We ran DFT-r2SCAN on a neutral missing Hf atom (v_Hf) (12-fold site) in tetragonal Hf4RhAu in P4/mmm, tetragonal (24-atom supercell) and found that its near-Fermi-level density of states (DOS, window half-width ≈ 0.4 eV) is 0.784 states/eV per atom.
When a neutral missing Sb atom (v_Sb) (site 2 of 4) in rhombohedral GaAl7As4Sb4 in R3m, rhombohedral (48-atom host supercell, chemical potentials taken from the elemental phases) is calculated with SOGGA (remark: doubtful: it includes the strain energy of another functional's geometry), the E_form is 2.44 eV.
We ran rVV10 on a neutral Al-on-Nb antisite defect (Al_Nb) in Heusler NbCo2Al in Fm-3m, cubic (32-atom supercell) and found that its near-Fermi-level density of states (DOS, window half-width ≈ 0.4 eV) is 0.461 states/eV per atom, its DOS spin polarization near E_F is 40.39 %, its M_tot per cell is 14.15 μ_B and its maximum atom-resolved spin moment is 0.982 μ_B.
We ran TASK on Te substituting for Cl (site 1 of 2) in KNa2YCl6 in R3 (1 in 18) and found that its M_tot per cell is 1 μ_B and its maximum atom-resolved spin moment is 0.504 μ_B.
When a N-on-O substitution (N_O) (4-fold site) in rhombohedral Y6BiO12 in R-3, rhombohedral (doped with 8.33% nitrogen) is calculated with DFT-HSE06, the near-Fermi-level density of states (DOS, window half-width ≈ 0.4 eV) is 0.000 states/eV per atom.
When a neutral missing Cu atom (v_Cu) in rhombohedral Ni2CuAl2 in R3m, rhombohedral (35-atom supercell) is calculated with r2SCAN+rVV10, the near-Fermi-level density of states (DOS, window half-width ≈ 0.4 eV) is 0.548 states/eV per atom.
We ran r2SCAN+rVV10 on Na2MnP2O7 in P-1 and found that its maximum atom-resolved spin moment is 4.426 μ_B.
We ran PBEsol+DMFT on HfCo6Ga5 in Cmmm and found that its computed VBM–CBM gap is 0.00 eV.